First-principles data

VFe2PdPt5 in Fmm2 / r²SCAN (remark: doubtful) / density of states within about 0.4 eV of the Fermi level 0.588 states/eV per atom / spin polarisation near the Fermi level -43.53 % / largest spin moment on one atom 3.333 μB / energy of mixing from VFe2Pd6 and VFe2Pt6 in the Fmmm structure -4.933 meV/atom
tetragonal zirconium monosulfide in P4/nmm, W-for-Zr substitution (WZr), 25% W doping / LDA (remark: doubtful: the average over energy may be far from the value at the Fermi level itself, and can even change the other way) / density of states within about 0.4 eV of the Fermi level 0.664 states/eV per atom
monoclinic Sn2TaHfS8 in C2/m / HSE03 / density of states within about 0.4 eV of the Fermi level 0.186 states/eV per atom
β1-Cu3Al in Fm-3m / LDA / density of states within about 0.4 eV of the Fermi level 0.267 states/eV per atom